{"compound": "an O vacancy with added H near the interface of GeO2 on Ge(001)", "system": "0.4 Å into the amorphous GeO2 from interface 1", "method": "HISS", "remark": "one site in one model; one charge is only metastable; the passivant doesn't stay bonded at the defect; the same calculation in HSE06 missed its lab check", "thermodynamic charge-state transition energy (+3/+2) from the top of the germanium valence band [eV]": -0.32, "thermodynamic charge-state transition energy (+3/+1) from the top of the germanium valence band [eV]": -0.88, "thermodynamic charge-state transition energy (+2/+1) from the top of the germanium valence band [eV]": -1.44}
{"compound": "interstitial hydrogen near the HfO2/Ge(001) heterointerface", "system": "0.2 Å into the Ge from interface 1, the upper (001) face of Ge against HfO2, bonded to 1 O at charge +1, bonded to 1 O at charge -1", "method": "r²SCAN", "remark": "one site in one model; one charge is only metastable; includes a wider rearrangement of the stack; its rebonding leaves an atom further out short of a bond; the same calculation in HSE06 missed its lab check", "thermodynamic charge-state transition energy (+1/0) from the top of the germanium valence band [eV]": 2.65}